Task: estimate the GFN1-xTB (tight binding) result for InGa2Al3P6 (indium gallium aluminum phosphide) in P31m.
Answer: polycrystalline P-wave velocity 6.024 km s⁻¹, isotropic aggregate VS 3.270 km s⁻¹ and Debye characteristic temperature from elastic data 385.3 K

Task: estimate the GFN1-xTB (tight binding) result for ZrGeSi4N8 in Pm (remark: doubtful: it relaxed to a cell whose proportions differ from the given one's by over 8%).
Answer: polycrystalline P-wave velocity 7.049 km s⁻¹, isotropic aggregate VS 3.368 km s⁻¹ and Debye characteristic temperature from elastic data 497.2 K

Task: estimate the PET-OMat-S (machine-learned potential) result for Ga6Al2In4As3Sb9 in Cm.
Answer: polycrystalline P-wave velocity 3.911 km s⁻¹, isotropic aggregate VS 2.215 km s⁻¹ and Debye characteristic temperature from elastic data 235.0 K

Q: What does PBEsol give for Li3NbTe3S in R3m?
A: The polycrystalline P-wave velocity is 2.130 km s⁻¹, the isotropic aggregate VS is 1.147 km s⁻¹ and the Debye characteristic temperature from elastic data is 119.7 K.

Task: estimate the LDA result for ordered In0.5Ga0.25Al0.25Sb0.75As0.25 in Pmm2.
Answer: polycrystalline P-wave velocity 4.033 km s⁻¹, isotropic aggregate VS 2.204 km s⁻¹ and Debye characteristic temperature from elastic data 237.2 K

Task: estimate the MACE-MPA-0 (machine-learned potential) result for Sr2ZrSnO6 (strontium zirconium tin oxide) in Fm-3m.
Answer: polycrystalline P-wave velocity 6.841 km s⁻¹, isotropic aggregate VS 3.910 km s⁻¹ and Debye characteristic temperature from elastic data 533.4 K

Q: What does PBEsol give for ordered Mg0.5Zn0.5SiAs2 in I-4?
A: The polycrystalline P-wave velocity is 5.252 km s⁻¹, the isotropic aggregate VS is 2.869 km s⁻¹ and the Debye characteristic temperature from elastic data is 337.9 K.

Q: What does PET-OMat-S (machine-learned potential) give for ordered Sn0.0625Ge0.0625Si0.875 in Cm?
A: The polycrystalline P-wave velocity is 7.323 km s⁻¹, the isotropic aggregate VS is 4.380 km s⁻¹ and the Debye characteristic temperature from elastic data is 519.9 K.

Task: estimate the PET-OMAD-S (machine-learned potential) result for In2Al2AsP2Sb in Pm.
Answer: polycrystalline P-wave velocity 4.743 km s⁻¹, isotropic aggregate VS 2.550 km s⁻¹ and Debye characteristic temperature from elastic data 288.0 K

Experiment gives NaF (Fm-3m) a longitudinal speed of sound of 5.66 km/s (cubic, single crystal, 298 K), a transverse speed of sound of 3.33 km/s (cubic, single crystal, 298 K) and a Debye temperature of 492 K (cubic, single crystal).
Q: What does PBE give for villiaumite (NaF)?
A: The polycrystalline P-wave velocity is 5.610 km s⁻¹, the isotropic aggregate VS is 3.302 km s⁻¹ and the Debye characteristic temperature from elastic data is 464.1 K.

Q: What does GFN1-xTB (tight binding) give for ordered In0.2Ga0.4Al0.4P in Pm?
A: The polycrystalline P-wave velocity is 5.804 km s⁻¹, the isotropic aggregate VS is 3.104 km s⁻¹ and the Debye characteristic temperature from elastic data is 364.6 K.

Task: estimate the PET-OMat-S (machine-learned potential) result for Ga6PN5 in P31m.
Answer: polycrystalline P-wave velocity 6.935 km s⁻¹, isotropic aggregate VS 4.093 km s⁻¹ and Debye characteristic temperature from elastic data 573.6 K

Task: estimate the PET-OMat-S (machine-learned potential) result for Ca3SiN in Pm-3m.
Answer: polycrystalline P-wave velocity 6.668 km s⁻¹, isotropic aggregate VS 4.044 km s⁻¹ and Debye characteristic temperature from elastic data 473.4 K

Experimentally, NaCl (Fm-3m) has a longitudinal speed of sound of 4.555 km/s (rock salt, 298 K, Hill average of measured single-crystal constants, ultrasonic pulse), a transverse speed of sound of 2.58 km/s (halite) and a Debye temperature of 281 K (rock salt).
Task: estimate the PBE result for rock-salt NaCl in Fm-3m.
Answer: polycrystalline P-wave velocity 4.536 km s⁻¹, isotropic aggregate VS 2.612 km s⁻¹ and Debye characteristic temperature from elastic data 304.1 K

As measured, PbTe (Fm-3m) has a longitudinal speed of sound of 2910 m/s (rock-salt, ultrasonic), a transverse speed of sound of 1600 m/s (NaCl type) and a Debye temperature of 128 K.
Task: estimate the SevenNet-l3i5 (machine-learned potential) result for rock-salt PbTe.
Answer: polycrystalline P-wave velocity 2.938 km s⁻¹, isotropic aggregate VS 1.651 km s⁻¹ and Debye characteristic temperature from elastic data 166.5 K

Experimentally, CsI (CsCl type, Pm-3m) has a longitudinal speed of sound of 2.225 km/s (286 K, Hill average of single-crystal elastic constants, ultrasonic pulse), a transverse speed of sound of 1.276 km/s (286 K, Hill average of single-crystal elastic constants, ultrasonic pulse) and a Debye temperature of 116.4 K (286 K, from elastic constants, Hill average of single-crystal elastic constants, ultrasonic pulse).
Q: What does r2SCAN give for B1 CsI?
A: The polycrystalline P-wave velocity is 2.091 km s⁻¹, the isotropic aggregate VS is 1.127 km s⁻¹ and the Debye characteristic temperature from elastic data is 96.10 K.